Formula; Space group; Theory; Volume per atom [Å^3/atom]
NiIn2Se4; P1, No. 1; r2SCAN+rVV10; 26.0
LaPt2Al2; I4/mmm; r2SCAN meta-GGA; 19.7
LaCuZn4; P-6m2; r2SCAN meta-GGA; 17.3
Ta3Pd; Cmmm, No. 65; r2SCAN meta-GGA; 17.1
KNa2DyCl6; R3, No. 146; r2SCAN+rVV10; 27.3
C7H13IO5; C2, No. 5; r2SCAN+rVV10; 9.4
CaLa2Pd4Sb3; P-4m2; r2SCAN meta-GGA; 23.5
Sr3PdAs4; Immm, No. 71; r2SCAN+rVV10; 26.9
Rb2LiErCl6; Fm-3m, No. 225; r2SCAN+rVV10; 26.5
NaICl2; R-3m, No. 166; r2SCAN+rVV10; 30.8
LaEuZr2O7; Imma, No. 74; r2SCAN meta-GGA; 14.0
FeNiGaAl; Pmmm, No. 47; r2SCAN meta-GGA; 12.1